Calculations on a Ca–Sn defect pair (CaHf–SnHf) in monoclinic HfO2 (charge -1, spin 1/2, about C1 symmetry, nucleus: O with 3 Hf at 2.05 to 2.13 Å, 4.93 Å from the atom with the most spin) with PBEsol on HSE06 geometries (remark: this charge is never the stable one; the sign means little, as η is near 1) yield a ¹⁷O NQCC of -0.48 MHz.